Computed values

Calculations on AcTc4Ga2 in Cmmm with DFT (r2SCAN) yield a net magnetic moment of 0.0 μB/atom.

Calculations on Sr2TlN in Cmcm, no. 63 with HSE06 with spin-orbit coupling yield a band gap by HSE06 with spin-orbit coupling of 0.00 eV.

With DFT (r2SCAN), we obtain for As8O11 in P1, no. 1 an energy above competing phases of 44 meV/atom.

With r²SCAN+rVV10, at 300 K with vibrations, we obtain for LiAgTe in P4/nmm, no. 129 a volume at 300 K with vibrations by r2SCAN of 22.48 Å³ per atom.